First-principles data

- stannite Cu2HgSiTe4 in I-42m, +2% uniaxial strain along [100]: DFT (PBEsol) strain energy E_s 1.387 meV atom⁻¹, uniaxial stress (tension positive) 0.829 GPa
- ordered Ag₂ZnSn₀.₅Si₀.₅O₄ in P1, under biaxial strain of -2.4% in the (100) plane: DFT (PBEsol) strain energy E_s 6.316 meV atom⁻¹, mean biaxial stress (tension positive) -2.837 GPa
- 4H-SnS₂ in P6₃mc, -2% [112̄0] uniaxial strain: MACE-MPA-0+D3(BJ) (machine-learned potential) strain energy E_s 3.563 meV atom⁻¹, uniaxial stress (tension positive) -2.591 GPa
- Mn16SnGe in C2/m, +1.2% uniaxial strain along [010]: HSE06 hybrid DFT strain energy E_s 1.426 meV atom⁻¹, uniaxial stress (tension positive) 3.204 GPa